First-principles data

BaCaTi2O6 (Amm2), -1.5% biaxial strain in the (001) plane, other dimensions held by DFT-r2SCAN → average nearest-neighbor distance 2.037 angstrom, smallest first-neighbour distance of barium 2.748 angstrom, maximum first-shell bond length around barium 2.861 angstrom
orthorhombic LiRh3 (Imm2), (100) plane strained biaxially by +1.6%, remaining dimensions unchanged by DFT-PBE → average nearest-neighbor distance 2.631 angstrom, smallest first-neighbour distance of rhodium 2.616 angstrom, maximum first-shell bond length around rhodium 2.771 angstrom
Pd4Se3S5 (R3), +3% biaxial strain in the (10-10) plane, other dimensions held by DFT-r2SCAN → average nearest-neighbor distance 2.298 angstrom, smallest first-neighbour distance of sulfur 2.030 angstrom, maximum first-shell bond length around sulfur 2.622 angstrom
rhombohedral ordered Hg0.8Cd0.2Se0.2Te0.8 (R3m), with the lattice vectors of Hg4ZnSeTe4 by DFT-PBEsol → average nearest-neighbor distance 2.735 angstrom, ⟨d⟩ from the Cd site to its 4 NNs 2.769 angstrom
hexagonal Ge3Hf3N8 (P-6), (0001) plane strained biaxially by +2%, remaining dimensions unchanged by DFT-PBEsol → average nearest-neighbor distance 1.926 angstrom, smallest first-neighbour distance of hafnium 2.022 angstrom, maximum first-shell bond length around hafnium 2.099 angstrom
TaPtS3Se, isolated sheet, ε_biax = +1% in plane by DFT-PBEsol → average nearest-neighbor distance 2.421 angstrom, distance between the outermost atomic planes 3.200 angstrom, smallest first-neighbour distance of tantalum 2.330 angstrom, maximum first-shell bond length around tantalum 3.011 angstrom
Mo2ZrSe6, sheet by DFT-PBEsol → average nearest-neighbor distance 2.559 angstrom, distance between the outermost atomic planes 3.593 angstrom, a-axis length 3.385 angstrom, cell length b 17.88 angstrom, ⟨d⟩ from the Mo site to its 6 NNs 2.571 angstrom
Pd4GeSi3 (Pm), on the lattice of Ni4GeSi3 by DFT (LDA) → average nearest-neighbor distance 2.308 angstrom, ⟨d⟩ from the Pd site to its 10 NNs 2.468 angstrom
orthorhombic Ti2NbN3 (Immm), (001) plane strained biaxially by +2.25%, remaining dimensions unchanged by DFT-r2SCAN → average nearest-neighbor distance 2.152 angstrom, smallest first-neighbour distance of niobium 2.200 angstrom, maximum first-shell bond length around niobium 2.220 angstrom
rhombohedral ordered In0.5Ga0.5As (R-3m), with the lattice vectors of InGaSb2 by DFT-r2SCAN → average nearest-neighbor distance 2.914 angstrom, ⟨d⟩ from the As site to its 6 NNs 2.962 angstrom
RuCuBC (Amm2), on the lattice of CoCuBC by DFT-PBEsol → average nearest-neighbor distance 1.841 angstrom, ⟨d⟩ from the Ru site to its 7 NNs 2.197 angstrom
hexagonal ZnSe (P63mc), with the lattice vectors of ZnS by DFT-PBE → average nearest-neighbor distance 2.359 angstrom, ⟨d⟩ from the Se site to its 4 NNs 2.360 angstrom